r²SCAN+rVV10 predicts that C18H16F4N2 (space group P-1) has a ΔE_hull of 304 meV/atom, an energy of cohesion of 4.95 eV atom⁻¹ and a mass per unit volume of 1.48 g/cm^3.
DFT (r2SCAN) predicts that ZnPt2CaSr (space group Imm2) (remark: metallic, and in good metals electrons carry most of the heat) has a Pugh's ratio B/G of 2.31, a longitudinal sound velocity of 3.79 km s⁻¹, a shear wave velocity of 1.99 km s⁻¹, a mean sound speed of 2.22 km s⁻¹, a θ_D of 235 K and a minimum lattice contribution to the thermal conductivity of 0.55 W/m·K.
DFT (r2SCAN) gives Pd4Zr2HfAs4 (space group Pm) a mean Hf Bader volume of 13.9 Å3, a mean Zr Bader volume of 14.0 Å3, a mean Pd Bader volume of 18.3 Å3 and a mean As Bader volume of 21.1 Å3.
DFT (r2SCAN) gives AlCr5V4 (space group P4/mmm) a number of electrons in occupied 3d states per V atom of 3.9, a centroid of the occupied V 3d PDOS (E_F = 0) of -1.51 eV, a number of electrons in occupied 3d states per Cr atom of 5.2, a centroid of the occupied Cr 3d PDOS (E_F = 0) of -1.64 eV, a number of electrons in occupied 3p states per Al atom of 2.4 and a centroid of the occupied Al 3p PDOS (E_F = 0) of -3.10 eV.
hybrid DFT (HSE06) predicts that HfLa2O5 (space group Pnma) has a computed lowest direct bandgap of 5.29 eV, a computed E_g (with SOC) of 5.28 eV and a computed minimum vertical band gap in the presence of SOC of 5.28 eV.
DFT (r2SCAN) predicts that Ca3Zn3Ga (space group C2/m) has an electronic density of states at the Fermi level N(E_F) of 0.57 per eV per atom.
DFT (r2SCAN) gives Pt3HfLa2Ge4 (space group P-4m2) a N(E_F) with SOC of 0.40 per eV per atom.
DFT (r2SCAN) gives Ti5Si2P2 (space group Cmce) a reflectance at 450 nm of 43 %, a reflectance at 550 nm of 44 %, a reflectance at 633 nm of 47 % and a reflectance at 650 nm of 48 %.
r²SCAN+rVV10 shifted to the HSE06 gap gives Rb3HS (space group P-1) a n (λ = 589 nm, E at 30° to b) of 1.80, a refractive index at 589 nm for light polarized at 46° to a of 1.81 and a n(589 nm) at 31° from c of 1.82.
r²SCAN+rVV10 predicts that C16H24N6O6S2 (space group P-1) has an E_f of -0.4 eV atom⁻¹.
DFT (r2SCAN) predicts that ZnPt2Pd8 (space group C2/m) has a Pt local moment of 0.14 Bohr magnetons.
r²SCAN+rVV10 gives SnBr2 (space group Pnma) a number of electrons in occupied 5s states per Sn atom of 1.9, a centroid of the occupied Sn 5s PDOS (E_VBM = 0) of -4.85 eV, a number of electrons in occupied 5p states per Sn atom of 1.5, a number of electrons in occupied 4p states per Br atom of 5.3 and a centroid of the occupied Br 4p PDOS (E_VBM = 0) of -2.12 eV.